3R-CuInO2, Zr-for-Cu substitution, 1/13 substitution by HSE06 (remark: doubtful: it includes the strain energy of another functional's geometry) → substitution energy 0.22 eV
312 MAX phase Zr3C2Sn, neutral C monovacancy, 36-atom supercell by r2SCAN → density of states within about 0.4 eV of the Fermi level 0.349 states/eV per atom
Ti6Al2N (space group P-3m1), Ga-for-Al substitution, 1/6 substitution by r²SCAN+SOC → density of states within about 0.4 eV of the Fermi level 0.903 states/eV per atom
Cr4ZnC2P (space group P-6m2), In-for-Zn substitution, 1/4 substitution by r2SCAN (remark: doubtful) → lattice constant a 2.956 Å, lattice constant c 11.89 Å, mean distance from the doped site to its 12 nearest neighbours 2.872 Å, change in volume per atom 5.879 %